Within r2SCAN-D4//rev-vdW-DF2, solid Lu(diglyme)(hfac)3 (molecular crystal, space group Pna21, 4 formula units per primitive cell, hypothetical packing copied from the Tb analogue) (remark: the same calculation in rev-vdW-DF2 missed its lab check on differences between like compounds) is found to have an energy of sublimation in the static-lattice approximation of 137.6 kJ/mol, a ΔH_sub(298 K) estimated as ΔE_static − 2RT of 132.6 kJ/mol and a DFT-D4 dispersion term in the electronic sublimation energy of 80.3 kJ/mol. solid Y(C9H15O2)3(phen) (C9H15O2 has SMILES CC(C)C(=O)C=C([O-])C(C)C) (molecular solid, P21/c, 4 f.u. per primitive cell, assumed isostructural with the dysprosium analogue) was studied in r2SCAN+rVV10//rev-vdW-DF2 (remark: the same calculation in rev-vdW-DF2 missed its lab check on differences between like compounds), where its energy of sublimation in the static-lattice approximation equals 206.5 kJ/mol and its ΔH_sub(298 K) estimated as ΔE_static − 2RT equals 201.6 kJ/mol. Within r2SCAN+rVV10//rev-vdW-DF2, the sublimation Al2(C7H16NO)2(tBu)4(s) → Al2(C7H16NO)2(tBu)4(g) (C7H16NO has SMILES CC(C)(C)NCCC[O-]) (molecular crystal, C2/c, Z = 4 per primitive cell, hypothetical packing taken from the Ga analogue, ordered model of a disordered structure) (remark: the same calculation in rev-vdW-DF2 missed its lab check on differences between like compounds) is found to have an energy of sublimation in the static-lattice approximation of 194.5 kJ/mol and a ΔH_sub(298 K) estimated as ΔE_static − 2RT of 189.5 kJ/mol. solid Ti(C9H27Si4)(NMe2)3 (C9H27Si4 has SMILES C[Si](C)(C)[Si-]([Si](C)(C)C)[Si](C)(C)C) (molecular solid, R3c, 2 f.u. per primitive cell, assumed isostructural with the hafnium analogue) was studied in PBE0-D4//rev-vdW-DF2 (remark: the same calculation in rev-vdW-DF2 missed its lab check on differences between like compounds), where its energy of sublimation in the static-lattice approximation equals 112.3 kJ/mol, its molar enthalpy of sublimation at T = 298 K equals 108.9 kJ/mol and its DFT-D4 dispersion term in the electronic sublimation energy equals 130.0 kJ/mol. Within r2SCAN-D4//rev-vdW-DF2, solid Fe(C16H23Si)2 (C16H23Si has SMILES CC(C)(C)c1c[c-]([Si](C)(C)C)c2ccccc12) (molecular crystal, P21/c, Z = 4 (primitive cell), ordered model of the disordered structure) (remark: the same calculation in rev-vdW-DF2 missed its lab check on differences between like compounds) is found to have an energy of sublimation in the static-lattice approximation of 137.3 kJ/mol, a ΔH_sub(298 K) estimated as ΔE_static − 2RT of 132.4 kJ/mol and a DFT-D4 dispersion term in the electronic sublimation energy of 103.9 kJ/mol. solid Hf(C7H14NO)4 (C7H14NO has SMILES CC(C)N=C([O-])C(C)C) (molecular solid, P-1, 4 f.u. per primitive cell, assumed isostructural with the zirconium analogue) was studied in r2SCAN-D4//rev-vdW-DF2 (remark: the same calculation in rev-vdW-DF2 missed its lab check on differences between like compounds), where its energy of sublimation in the static-lattice approximation equals 131.9 kJ/mol, its ΔH_sub(298 K) estimated as ΔE_static − 2RT equals 127.0 kJ/mol and its DFT-D4 dispersion term in the electronic sublimation energy equals 98.6 kJ/mol.